Calculated properties

monoclinic HfO2, F-vacancy pair (F(O)–V(O)), energetically preferred configuration in each charge state
functional: DFT-r2SCAN
remark: the pair may not be bound; not checked against measurements
ε(+2/+3) − E_v: 2.69 eV
pressure derivative of the (+3/+2) level position above the valence-band maximum: -13 meV/GPa
d[E_C − ε(+3/+2)]/dP: 18 meV/GPa

4H-SiC [P63mc], C interstitial (C(i)), M_tot = 1 μ_B at q = +1, M_tot = 2 μ_B at q = 0
functional: DFT-r2SCAN
remark: the spin is unsure; this method missed its lab check
ε(0/+1) − E_v: 1.16 eV
donor ionization energy (0/+1): 1.45 eV